Within ωB97M-V//ωB97X-D3(BJ), the bimolecular oxidative-addition reaction between Ir(CH<sub>2</sub>CHCH<sub>2</sub>)(CO)<sub>3</sub>(g) and NH<sub>3</sub>(g) producing IrH(CH<sub>2</sub>CHCH<sub>2</sub>)(NH<sub>2</sub>)(CO)<sub>3</sub>(g) (remark: this method missed its lab check on activation energies) is found to have an activation enthalpy ΔH‡ at 298 K for the singlet pathway from isolated reactants of 181.3 kJ/mol.
the gas-phase reaction SiCl(CH3)3 + C6H5OH → Si(CH3)3(OC6H5) + HCl (second reactant: a molecular model of a phenolic hydroxyl; surface modeled: an oxidised carbon mask, or a resist) was studied in ωB97M-V//ωB97X-D3(BJ) (remark: not checked against measurements), where its activation enthalpy ΔH‡ at 298 K for the singlet pathway from isolated reactants equals 103.9 kJ/mol.
the vapor-phase conversion of CrO<sub>2</sub>Cl<sub>2</sub> and Al(CH<sub>3</sub>)<sub>3</sub> into CrO<sub>2</sub>(CH<sub>3</sub>)Cl and Al(CH<sub>3</sub>)<sub>2</sub>Cl by exchange of ligands was studied in ωB97M-V//ωB97X-D3(BJ) (remark: not checked against measurements), where its activation enthalpy ΔH‡ at 298 K for the singlet pathway from isolated reactants equals 6.0 kJ/mol.
Within PBE0-D3(BJ), the gas-phase reaction Mn(EtCp)2 + NH3 → Mn(EtCp)(NH2) + EtCpH (remark: not checked against measurements; the functionals disagree widely; a ground state's spin is unsure; the products need a change of spin; the barrier from the reactants' complex may be much higher) is found to have a one-step activation enthalpy at 298 K relative to the separated reactants of 176.1 kJ/mol and a ΔS^‡ of the elementary step at 298 K and 1 bar, vs. separated reactants of -143 J/(mol K).
the gas-phase reaction Zr(N(CH3)2)4 + Si(NH2)4 → Zr(NHSi(NH2)3)(N(CH3)2)3 + HN(CH3)2 (second reactant: a molecular model of an amino group; surface modeled: silicon nitride) was studied in PBE0-D3(BJ)//ωB97X-D3(BJ) (remark: not checked against measurements; another of the model's groups binds in the highest saddle, which may lie too low), where its activation enthalpy ΔH‡ at 298 K for the singlet pathway from isolated reactants equals -25.2 kJ/mol.
the gas-phase silylation MoCl5 + SiHCl3 → Mo(SiCl3)Cl4 + HCl was studied in r2SCAN-D4//ωB97X-D3(BJ) (remark: not checked against measurements), where its activation enthalpy at 298 K relative to the separated reactants on the doublet surface equals 97.8 kJ/mol.
the formation of V(NH<sub>2</sub>)(OH)Cl<sub>3</sub> from VOCl<sub>3</sub> and NH<sub>3</sub> via gas-phase addition was studied in r2SCAN-D4//ωB97X-D3(BJ) (remark: not checked against measurements), where its activation enthalpy ΔH‡ at 298 K for the singlet pathway from isolated reactants equals 147.5 kJ/mol.
Within ωB97M(2)//PBE0-D3(BJ), the gas-phase reaction Ti(OMe)4 → TiH(OMe)3 + HCHO (remark: not checked against measurements; the saddle lies below the separated products) is found to have a single-step barrier height in enthalpy at 298 K of 226.2 kJ/mol.
Within ωB97M-V//ωB97X-D3(BJ), the gas-phase protolysis Pt(MeCp)(CH3)3 + HI → Pt(CH3)3I + MeCpH (MeCpH: 1-methylcyclopentadiene) (remark: this method missed its lab check on activation energies) is found to have an activation enthalpy ΔH‡ at 298 K for the singlet pathway from isolated reactants of 67.7 kJ/mol.
the gas-phase reaction Si(OEt)4 + NH3 → Si(NH2)(OEt)3 + EtOH was studied in ωB97M(2)//PBE0-D3(BJ) (remark: not checked against measurements; the barrier from the reactants' complex may be much higher), where its one-step activation enthalpy at 298 K relative to the separated reactants equals 120.7 kJ/mol.
Within ωB97M-V//ωB97X-D3(BJ), the gas-phase oxidative-addition reaction [Rh(acac)(CO)] + H<sub>2</sub>O → [RhH(acac)(OH)(CO)] (acac: acetylacetonate) (remark: this method missed its lab check on activation energies) is found to have an activation enthalpy ΔH‡ at 298 K for the singlet pathway from isolated reactants of 15.4 kJ/mol.
the gas-phase reaction AsH2(OEt) → AsH3 + MeCHO was studied in CCSD(T)//PBE0-D3(BJ) (remark: not checked against measurements), where its single-step barrier height in enthalpy at 298 K equals 289.1 kJ/mol.
the gas-phase ligand exchange MoCl5 + SiH2I2 → MoCl4I + SiH2ClI was studied in r2SCAN-D4//ωB97X-D3(BJ) (remark: not checked against measurements), where its activation enthalpy at 298 K relative to the separated reactants on the doublet surface equals 59.1 kJ/mol.
Within r2SCAN-D4//PBE0-D3(BJ), the gas-phase reaction Al(CH3CH(CH2)CH3)2I → AlH(CH3CH(CH2)CH3)I + CH3C(CH2)CH3 (remark: the same calculation in ωB97M-V missed its lab check on main-group barriers; the saddle lies below the separated products) is found to have an activation enthalpy of an individual reaction step at 298 K of 88.5 kJ/mol.
the gas-phase reaction Al(CH3CH(CH2)CH3)2F → AlH(CH3CH(CH2)CH3)F + CH3C(CH2)CH3 was studied in rev-vdW-DF2//PBE0-D3(BJ) (remark: the same calculation in ωB97M-V missed its lab check on main-group barriers; the saddle lies below the separated products), where its activation enthalpy of an individual reaction step at 298 K equals 94.5 kJ/mol.
the gas-phase reaction SiH2(NHtBu)2 → SiH(NHtBu) + tBuNH2 was studied in PBE0-D3(BJ) (remark: not checked against measurements), where its single-step barrier height in enthalpy at 298 K equals 277.5 kJ/mol and its molar entropy of activation for one step at 298 K and 1 bar equals 4 J/(mol K).